DFT results

rev-vdW-DF2 predicts that a 60°-aligned WSe₂ (bottom)/MoSe₂ (top) heterobilayer with stacking order AbA-CbC (sites lettered from the bottom, anions in capitals, strained to a common lattice, in an applied vertical field D/ε0, positive upward, atoms held fixed, steps are vacuum above minus below, without the applied field's own drop) (remark: not checked against measurements) has a potential step ΔV under a vertical field of 2 V/nm of 2234.7 mV.

rev-vdW-DF2 gives a 3-layer stack of BN in Ab Ca Ab stacking (sites lettered from the bottom, anions in capitals, in an applied vertical field D/ε0, positive upward, atoms held fixed, steps are vacuum above minus below, without the applied field's own drop) (remark: not checked against measurements) a potential step ΔV under a vertical field of 2 V/nm of 1257.1 mV.

r2SCAN+rVV10 predicts that a nanosheet of InSe with 3 quadruple layers arranged as AbbA BccB CaaC (stacking listed bottom to top, anions in uppercase, under an out-of-plane electric field D/ε0, positive pointing up, fixed atomic positions, step = top minus bottom vacuum potential, excluding the drop of the applied field itself) (remark: not checked against measurements) has a potential step ΔV under a vertical field of 2 V/nm of 4323.3 mV.

rev-vdW-DF2 gives a 3-layer stack of WS2 in AbA BcB CaC stacking (sites lettered from the bottom, anions in capitals, in an applied vertical field D/ε0, positive upward, atoms held fixed, steps are vacuum above minus below, without the applied field's own drop) (remark: not checked against measurements) a potential step ΔV under a vertical field of 2 V/nm of 2996.2 mV.

rev-vdW-DF2 predicts that an AbbA BccB-stacked parallel GaS bilayer (stacking listed bottom to top, anions in uppercase, under an out-of-plane electric field D/ε0, positive pointing up, fixed atomic positions, step = top minus bottom vacuum potential, excluding the drop of the applied field itself) (remark: not checked against measurements) has a potential step ΔV under a vertical field of 2 V/nm of 2536.5 mV.

r2SCAN+rVV10 gives monolayer WS₂ on monolayer MoS₂ at 0° twist with AbA CaC stacking (sites lettered from the bottom, anions in capitals, strained to a common lattice, in an applied vertical field D/ε0, positive upward, atoms held fixed, steps are vacuum above minus below, without the applied field's own drop) (remark: not checked against measurements) a potential step ΔV under a vertical field of 2 V/nm of 2126.8 mV.

LDA predicts that an α-In2Se3-type monolayer of In2Se3 in its polar form (the polar form is taken with its fourfold metal below and sixfold above, in an applied vertical field D/ε0, positive upward, atoms held fixed, steps are vacuum above minus below, without the applied field's own drop) (remark: not checked against measurements) has a potential step ΔV under a vertical field of 2 V/nm of 434.3 mV.

r2SCAN+rVV10 gives rhombohedrally stacked bilayer MoSi₂N₄ (AbBcBbA–BcCaCcB) (stacking listed bottom to top, anions in uppercase, under an out-of-plane electric field D/ε0, positive pointing up, fixed atomic positions, step = top minus bottom vacuum potential, excluding the drop of the applied field itself) (remark: not checked against measurements) a potential step ΔV under a vertical field of 2 V/nm of 3208.2 mV.

LDA gives antiparallel bilayer PtS₂ with AbC AcB stacking (stacking listed bottom to top, anions in uppercase, under an out-of-plane electric field D/ε0, positive pointing up, fixed atomic positions, step = top minus bottom vacuum potential, excluding the drop of the applied field itself) (remark: not checked against measurements) a potential step ΔV under a vertical field of 2 V/nm of 1953.3 mV.

rev-vdW-DF2 gives antiparallel bilayer HfS₂ with AbC AcB stacking (stacking listed bottom to top, anions in uppercase, under an out-of-plane electric field D/ε0, positive pointing up, fixed atomic positions, step = top minus bottom vacuum potential, excluding the drop of the applied field itself) (remark: not checked against measurements) a potential step ΔV under a vertical field of 2 V/nm of 1952.8 mV.

LDA gives a 3-layer MoS₂ nanosheet with AbA CaC AbA interlayer registry (stacking listed bottom to top, anions in uppercase, under an out-of-plane electric field D/ε0, positive pointing up, fixed atomic positions, step = top minus bottom vacuum potential, excluding the drop of the applied field itself) (remark: not checked against measurements) a potential step ΔV under a vertical field of 2 V/nm of 3120.1 mV.

rev-vdW-DF2 predicts that a 4-layer stack of H-MoTe2 in AbA BcB CaC AbA stacking (stacking listed bottom to top, anions in uppercase, under an out-of-plane electric field D/ε0, positive pointing up, fixed atomic positions, step = top minus bottom vacuum potential, excluding the drop of the applied field itself) (remark: not checked against measurements) has a potential step ΔV under a vertical field of 2 V/nm of 4943.3 mV.

LDA predicts that the In₂S₃/In₂S₃ bilayer with α-In₂Se₃-type layers, octahedral sides outward and stacking sequence AcBbA BcCaB (stacking listed bottom to top, anions in uppercase, under an out-of-plane electric field D/ε0, positive pointing up, fixed atomic positions, step = top minus bottom vacuum potential, excluding the drop of the applied field itself) (remark: not checked against measurements) has a potential step ΔV under a vertical field of 2 V/nm of 3139.6 mV.

r2SCAN+rVV10 gives a 3-layer WSe₂ nanosheet with AbA CaC AbA interlayer registry (stacking listed bottom to top, anions in uppercase, under an out-of-plane electric field D/ε0, positive pointing up, fixed atomic positions, step = top minus bottom vacuum potential, excluding the drop of the applied field itself) (remark: not checked against measurements) a potential step ΔV under a vertical field of 2 V/nm of 3326.6 mV.